Computed values

PET-MAD-S 1.6 (machine-learned potential) run on Hg3SSeTe (space group #156) (remark: without LO-TO splitting) finished: highest phonon wavenumber at q = 0 (without LO–TO splitting) = 245 cm⁻¹
PBEsol run on SnSiO4 (space group #164) (remark: without LO-TO splitting) finished: highest phonon wavenumber at q = 0 (without LO–TO splitting) = 1118 cm⁻¹